{"formula": "hexagonal La2O3", "sg": "P-3m1", "case": "F on O's site next to Ge on La's site, charge +1, spin 1/2, on the O site with 6 La at a mean 2.73 Å, about Cs symmetry, nucleus: La with 6 O at 2.33 to 2.69 Å and 1 F at 2.69 Å, 3.97 Å from the atom with the most spin, mean of 2 alike", "xc": "DD-PBE0 on HSE06 geometries", "remark": "this charge is never the stable one; the isotropic part lacks core polarization", "isotropic part of the ¹³⁹La hyperfine tensor [MHz]": 15.5, "lanthanum-139 axial hyperfine parameter b (with A∥ = a + 2b) [MHz]": 1.74}